{"compound": "ordered Hf₀.₂₅Zr₀.₅Ti₀.₂₅Se₂", "space_group": "P4̄m2", "method": "PBEsol+U", "remark": "doubtful: the gap is so narrow that the bands may be inverted", "electron effective mass m* [m_0]": 0.43}
{"compound": "alpha-Si3N4", "space_group": "P31c", "system": "+2.4% biaxial strain in the (10-10) plane", "method": "DFT (LDA)", "electron effective mass m* [m_0]": 0.56, "experiment": "Si3N4 (amorphous): electron mass = 0.5 m_e (film, approximate value)"}